Calculated properties

Formula, System, Functional, Remark, Result
α-cristobalite SiO2(101) with 4.9 F per nm², "etch step (*O)2SiF2 + HF(g) → (*O)SiF3 + *OH (HF breaking the Si-O back bond; once the site has reacted with 1 HF), 1.63 nm² cell", HSE06-D3(BJ)//r2SCAN+rVV10, r2SCAN+rVV10 missed its lab check on barriers, E_act (adsorbed reactants → TS) 1.15 eV; relative TS energy (separated reactants = 0) 0.99 eV; back-reaction barrier 1.11 eV; overall activation energy (maximum energy increase from any state to any subsequent state) 1.15 eV
"Si(100)-(2×1), with one H on each dimer atom", "etch step (*Si)2(*SiH)SiF + HF(g) → (*Si)2SiF2 + *SiH2 (HF breaking the Si-Si dimer bond; biaxially strained by -2%), 1.14 nm² cell", HSE06-D3(BJ)//r2SCAN+rVV10, r2SCAN+rVV10 missed its lab check on barriers, "E(TS) − E(adsorbed state) 1.57 eV; transition-state energy vs. reactants at infinite separation 1.25 eV; transition-state energy relative to the final state, E_TS − E_FS 2.56 eV"